First-principles data

crystal; space group; case; functional; remark; result; observed
triclinic RbHTeO₃; P1; -; r2SCAN meta-GGA; -; net spin moment 0.00 μ_B/atom; -
orthorhombic LuCuS₂; Pnma; -; r2SCAN meta-GGA; -; E_form -1.55 eV/atom; -
tetragonal Li₁₁Cd₇Sn₂As₈; P4̄m2; -; r2SCAN+rVV10; -; "calculated density 4.98 g/cm^3; decomposition energy (negative if stable) 40 meV per atom; cohesive energy E_c 2.62 eV/atom; DOS at the Fermi level 0.18 per eV per atom"; -
trigonal ThIrP; P3m1; -; r2SCAN meta-GGA; -; volume per atom 19.9 Å³/atom; -
alpha-AuSe; -; -; r2SCAN+rVV10; -; "spectrally averaged (700–1350 nm) volume-normalised absorption of a small nanosphere in water 1.9 μm² per μm³; spectrally averaged (400–700 nm) volume-normalised absorption of a small nanosphere in water 11.6 μm² per μm³"; -
monoclinic ordered Cs₀.₅Rb₀.₅Br₃; P2₁; -; r2SCAN meta-GGA; -; volume per atom 38.9 Å³/atom; -
trigonal BaSi₂B₂O₈; P321; -; HSE06 hybrid DFT; -; theoretical energy band gap 7.24 eV; -
monoclinic TiSi₂O₆; C2/c; -; r2SCAN+rVV10; -; "calculated density 2.78 g/cm^3; decomposition energy (negative if stable) 65 meV per atom; cohesive energy E_c 6.61 eV/atom"; -
Pd3S8; R-3; -; r2SCAN meta-GGA; -; volume per atom 18.3 Å³/atom; -
hexagonal YNbN₂; P6₃/mmc; -; r2SCAN meta-GGA; -; net spin moment 0.00 μ_B/atom; -
monoclinic BiC₂O₃; C2/m; -; HSE06 hybrid DFT; -; theoretical energy band gap 3.40 eV; -
trigonal CaMg₂Bi₂; P3̄m1; -; HSE06 hybrid DFT; -; theoretical smallest direct gap 1.12 eV; -
tetragonal CsPd₅BiS₂; P4/mmm; -; r2SCAN+rVV10; -; "current spin polarisation (positive for majority spin) 0.0 %; r.m.s. velocity on the Fermi surface 5.17 10⁵ m/s; lowest Drude plasma frequency in any crystal direction 0.77 eV; resistivity–mean free path product 20.4 10⁻¹⁶ Ω m²; ρ_0λ along the optimal transport axis 14.0 10⁻¹⁶ Ω m²; worst-axis ρλ product 265.7 10⁻¹⁶ Ω m²"; -
trigonal Tm₂PtO₂S₂Cl₂; P3̄m1; temperature: 300; Boltzmann equation in r2SCAN+rVV10; -; "r2SCAN BTE lattice thermal conductivity at 300 K, averaged over x, y and z 36.63 W m-1 K-1; r2SCAN BTE phonon thermal conductivity κ_ph in the direction of poorest heat conduction at 300 K 1.09 W m-1 K-1; ratio of the largest to the smallest principal lattice thermal conductivity at 300 K in r2SCAN with van der Waals interactions 49.7; mode-averaged phonon linewidth normalized by frequency at 300 K in r2SCAN with van der Waals corrections 0.7 %; fraction of the phonon thermal conductivity carried by interband tunneling at 300 K (r2SCAN BTE) 0.0 %"; -
monoclinic Cs₂Zr₂O₅; C2/m; temperature: 300; PET-MAD, anharmonic (SCPH), on a structure that the potential relaxed and DFT didn't; -; "static frequency of the softest supercell mode at 300 K from SCPH with an MLIP 28 cm^-1; static frequency of the softest cell-doubling mode at 300 K (SCPH, machine-learned potential) 33 cm^-1; anharmonicity measure σ^A at 300 K (SCPH, MLIP) 0.23; MLIP-based SCPH lattice vibrational free energy at 300 K 2.3 meV per atom; SCPH stabilisation temperature with a machine-learned force field 0.0 K"; -
NaBiTi2O6; P1; -; r2SCAN meta-GGA; -; "calculated density 5.82 g/cm^3; cohesive energy E_c 5.62 eV/atom"; Na0.5Bi0.5TiO3 (alloy, rhombohedral perovskite, R3c): density 6.01 g/cm³ (ceramic, X-ray density, powder XRD Rietveld)
BSeF; Amm2; -; HSE06 hybrid DFT; -; theoretical energy band gap 2.93 eV; -
tetragonal CsInBr₂; P4/mmm; -; vdW-DF-cx; -; volume per atom 34.0 Å³/atom; -
HgMoO4; I41/amd; -; r2SCAN+D4; -; calculated density 6.75 g/cm^3; -
trigonal CaAlSiH; P3m1; -; r2SCAN meta-GGA; -; ε_elec from r2SCAN 12.10; -
rhombohedral Na₂YInO₄; R3̄m; -; r2SCAN+rVV10; -; E_form -2.50 eV/atom; -
PdGeO3; Pmma; -; HSE06 hybrid DFT; -; theoretical smallest direct gap 3.07 eV; -
orthorhombic TlIF₄; Immm; -; r2SCAN+rVV10; -; theoretical energy band gap 2.64 eV; -
tetragonal CsNb₂CSe₂; P4/mmm; -; r2SCAN+rVV10; -; volume per atom 23.1 Å³/atom; -
tetragonal NaMnBi; P4/nmm; -; r2SCAN+rVV10; -; E_form -0.34 eV/atom; -
shandite-type Pd₃Pb₂Se₂; -; -; r2SCAN meta-GGA; -; net spin moment 0.00 μ_B/atom; -
tetragonal HoTa₄C₅; I4/m; -; r2SCAN meta-GGA; -; "calculated density 13.40 g/cm^3; decomposition energy (negative if stable) 39 meV per atom; DOS at the Fermi level 0.26 per eV per atom"; -
cubic Rb₂NaSbO₃; P2₁3; temperature: 300; Boltzmann equation in PET-MAD, on a structure that the potential relaxed and DFT didn't; -; "wave-like tunneling fraction of κ_L at 300 K from the Boltzmann transport equation with a machine learning potential 44 %; four-phonon scattering fraction for heat-carrying phonons at 300 K (BTE, MLIP) 16 %; Λ_50 at 300 K (phonon BTE, MLIP) 6.1 nm"; -
trigonal Li₃ScP₂; P3̄m1; -; r2SCAN meta-GGA; -; volume per atom 14.7 Å³/atom; -
AuCd-type MoPt; -; -; PBEsol, Reuss's bound at 300 K; -; PBEsol Reuss bulk modulus K_R at 300 K 295.2 GPa; -
cubic NaTmTl₂; Fm3̄m; -; r2SCAN meta-GGA; 4f moments left out; net spin moment 0.00 μ_B/atom; -
tetragonal AgTcO₄; I4₁/amd; -; r2SCAN+rVV10; -; net spin moment 0.00 μ_B/atom; -